r²SCAN+D3(BJ) run on ordered Nb2CSe0.5S0.5Te (Cm) finished: min. Se–1NN distance = 2.609 Å, maximum distance from Se to its first-shell neighbors = 2.616 Å